{"formula": "Ge2SnS2Te", "sg": "P3m1", "xc": "r2SCAN+SOC", "enthalpy of formation [eV atom⁻¹]": -0.17}